r2SCAN meta-GGA run on Ag₃Pt (111) surface (Pm-3m), Ag3Pt termination above Ag3Pt finished: tensile surface stress averaged over directions = 1.7 N/m
r2SCAN+U run on MnRh2O4 (Fd-3m), (100) surface, ending in half a plane of Mn over 2 O, from the bulk band edges finished: ionization potential = 4.60 eV
HSE06 hybrid DFT run on AsGa, Al–vacancy pair moving on the Ga sublattice, -3 charge state finished: migration barrier (in all three dimensions) = 2.04 eV, top of the highest hop in which the guest moves = 1.92 eV
r2SCAN meta-GGA run on CP₂Sc₆Se₃ (11-2) surface (C2/m), Sc termination above Sc₄CP₂Se₃ finished: tensile surface stress averaged over directions = 1.6 N/m
r2SCAN with HSE06 band edges run on Ba₂FO₃Sc (I4mm), V_{Ba}, Wyckoff site 2a, x = 0, y = 0, z = 0 finished: zero phonon line (electron capture at charge -1) = 4.09 eV, relaxation energy (electron capture at charge -1) = 0.91 eV, mean phonon energy (electron capture at charge -1) = 45 meV, lower bound on the Huang Rhys factor (electron capture at charge -1) = 20.4, classical barrier to nonradiative capture (electron capture at charge -1) = 2.79 eV, emission peak if radiative (electron capture at charge -1) = 3.18 eV
r2SCAN+rVV10 run on Al₄P₆S₁₈ (C2), P_S + S_P antisite pair, charge: 0 finished: energy to exchange two nearby atoms = 2.87 eV
r2SCAN+rVV10 with HSE06 band edges run on olivine-type Ca₂Se₄Si, Siᵢ finished: emission width at 300 K (electron capture at charge +2) = 0.34 eV
HSE06 hybrid DFT run on bixbyite In₂O₃, (Zr_{In} + Mo_{In}) complex finished: net spin moment (charge +4) = 0 μB, net spin moment (charge +3) = 1 μB, net spin moment (charge +2) = 2 μB